First-principles data

K2Pb3ThF12 (space group P-6), (11-22) surface by r2SCAN -> surface energy per unit area 0.44 J m-2
Ga3CoNa4O8 (space group No. 166), (11-26) face, non-spin-polarized by r²SCAN+rVV10 -> surface energy per unit area 1.41 J m-2
BiGe2O6 (space group P-31m) by r²SCAN+rVV10 -> density ρ 7.37 g cm⁻³, signed distance to the hull of all other phases (positive above) 31 meV atom⁻¹, cohesive energy per atom 4.68 eV per atom, DOS(E_F) 0.22 per eV per atom
Al2ScN3 (space group No. 36) by r2SCAN -> E_form -1.70 eV per atom
BaSiO3 (space group R-3m) by r2SCAN -> lattice thermal conductivity κ_a at room temperature from r2SCAN BTE calculations 3.33 W/(m K), lattice thermal conductivity along the b axis at room temperature (BTE, r2SCAN) 3.33 W/(m K), c-axis lattice thermal conductivity at room temperature from the Boltzmann transport equation with r2SCAN 5.80 W/(m K), mean free path above which phonons carry half of the heat at room temperature (Boltzmann transport, r²SCAN) 24.5 nm, isotropic average of the lattice thermal conductivity tensor at room temperature without isotopic disorder (phonon Boltzmann equation, r2SCAN meta-GGA) 4.17 W/(m K), τ_4ph⁻¹/τ_tot⁻¹ for heat-carrying modes (r2SCAN-BTE, T = 300 K) 6.7 %
ReK2N3 (space group No. 63) by HSE06 -> calculated min. direct gap 1.51 eV
Be9O6N2 (space group P63/mmc), temperature: 300, grain: 20 by Boltzmann equation in r²SCAN -> BTE-calculated mean phonon thermal conductivity κ_ph at room temperature using the r²SCAN functional 112.10 W/(m K), average frequency-normalised phonon linewidth at room temperature (Boltzmann transport, r2SCAN) 0.33 %, Wigner coherence term as a fraction of the total lattice thermal conductivity at room temperature (r2SCAN, Boltzmann transport) 1.07 %, r2SCAN orientationally averaged lattice thermal conductivity κ_lat for 20 nm grains at room temperature 29.9 W/(m K)
ReNbSe4 (space group No. 51) by HSE06+D3 -> magnetic moment 0.00 μB per atom
VO5P (space group No. 44) by r2SCAN -> E_form -2.42 eV per atom [observed: VO5P (phase not stated): formation enthalpy = -1658.5 kJ/mol, or -2.4556 eV/atom (298 K)]
PtCs2 (space group No. 224) by HSE06 -> calculated min. direct gap 0.71 eV, bandgap calculated with spin–orbit coupling (SOC) 0.74 eV
Cd3Pd2La (space group No. 191), (10-10) face by PBEsol -> surface energy per unit area 0.95 J m-2
Na2TaNbO4 (space group P-6m2), temperature: 300 by Boltzmann equation in PET-MAD, on a structure that the potential relaxed and DFT didn't -> direction-averaged lattice thermal conductivity at room temperature from the phonon BTE with a machine-learning interatomic potential 32.10 W/(m K), maximum directional lattice thermal conductivity κ_lat at room temperature (BTE with MLIP force constants) 45.20 W/(m K), smallest principal value of the MLIP-based BTE lattice thermal conductivity tensor at room temperature 5.90 W/(m K), ratio of κ_L along the most conductive direction to that along the least conductive at room temperature (Boltzmann transport, ML interatomic potential) 7.67, κ_L,avg (300 K, isotopically pure, BTE, MLIP) 32.11 W/(m K), average phonon broadening relative to mode frequency at room temperature from the BTE with a machine-learning force field 0.97 %